The (100) surface of HgSe (Pmmn) (6.5 Å thick) was studied in DFT-HSE06 (remark: doubtful: it includes the strain energy of another functional's geometry), where its specific surface energy equals 0.17 J m⁻². Within HISS, the (100) surface of RhCu5 (Cmmm) (7.3 Å thick) (remark: doubtful: it includes the strain energy of another functional's geometry) is found to have a specific surface energy of 1.59 J m⁻².